{"compound": "ZnO2", "space_group": "Pa-3", "system": "Pd substituting for Zn, 1 in 16", "method": "DFT-r2SCAN", "net spin magnetic moment per cell [μ_B]": 2, "largest local magnetic moment (spin contribution) [μ_B]": 1.284}
{"compound": "In₃ScS₆", "space_group": "P2₁/m", "system": "neutral In monovacancy (V_In) (site 2 of 3), periodic cell with 40 atoms", "method": "DFT-r2SCAN", "remark": "doubtful", "net spin magnetic moment per cell [μ_B]": 1}
{"compound": "ordered Hf₀.₇₅Zr₀.₂₅S₁.₇₅Se₀.₂₅", "space_group": "Pm", "system": "Nb dopant on a Hf site (Nb_Hf) (site 2 of 3), 1 of 6 replaced", "method": "DFT (LDA)", "remark": "doubtful", "net spin magnetic moment per cell [μ_B]": 0.993, "largest local magnetic moment (spin contribution) [μ_B]": 0.567}
{"compound": "PdLi₂I₆", "system": "Mg dopant on a Li site (Mg_Li) in a sheet, 1 of 8 replaced", "method": "AM05", "remark": "doubtful: a missing or small moment may come from starting with too little spin, or none", "net spin magnetic moment per cell [μ_B]": 0.000, "largest local magnetic moment (spin contribution) [μ_B]": 0.000}
{"compound": "β-GaSe", "space_group": "P63/mmc", "system": "Fe substituting for Ga, 1 in 16", "method": "r²SCAN+D3(BJ)", "net spin magnetic moment per cell [μ_B]": 5, "largest local magnetic moment (spin contribution) [μ_B]": 3.649}
{"compound": "Cr₃W₅N₈", "space_group": "P3m1", "system": "C dopant on a N site (C_N) (site 1 of 8), C doping level: 12.5%", "method": "HISS", "net spin magnetic moment per cell [μ_B]": 5.999, "largest local magnetic moment (spin contribution) [μ_B]": 2.182}
{"compound": "AlGa₅N₆", "space_group": "Pm", "system": "neutral Ga monovacancy (V_Ga) (site 5 of 5), periodic cell with 24 atoms", "method": "rMS-RPBEl", "net spin magnetic moment per cell [μ_B]": 3, "largest local magnetic moment (spin contribution) [μ_B]": 0.529}
{"compound": "AlRuBa₂O₆", "space_group": "R-3m", "system": "neutral Al monovacancy (V_Al) (site 2 of 2), periodic cell with 40 atoms", "method": "r²SCAN+D3(BJ)", "remark": "not the ground state", "net spin magnetic moment per cell [μ_B]": 9, "largest local magnetic moment (spin contribution) [μ_B]": 1.642}